{"compound": "LiNi2Ge2", "space_group": "P-3m1", "system": "(12-32) slab, treated as non-magnetic", "method": "r²SCAN", "surface energy [J/m^2]": 1.11}
{"compound": "Ba4Sr3IClF12", "space_group": "P-6", "system": "(11-20) slab", "method": "r²SCAN", "surface energy [J/m^2]": 0.42}
{"compound": "Li4CuGa2SbS8", "space_group": "Pc", "system": "(010) slab", "method": "r2SCAN+rVV10", "surface energy [J/m^2]": 0.35}
{"compound": "ordered Ga0.25Al0.75N", "space_group": "Pmn21", "system": "(110) slab", "method": "r²SCAN", "surface energy [J/m^2]": 2.34}
{"compound": "L12 Pt3Ge", "system": "(221) slab", "method": "r²SCAN", "remark": "perhaps lowered by a distortion", "surface energy [J/m^2]": 1.22}
{"compound": "CrZr2VN4", "space_group": "P63/mmc", "system": "(10-13) surface", "method": "r²SCAN", "surface energy [J/m^2]": 1.52}
{"compound": "KBa3Al5SiO12Te", "space_group": "P2", "system": "(011) slab", "method": "r²SCAN", "remark": "may be polar", "surface energy [J/m^2]": 1.10}
{"compound": "scrutinyite (lead(IV) oxide)", "system": "(111) slab", "method": "r2SCAN+rVV10", "surface energy [J/m^2]": 1.17}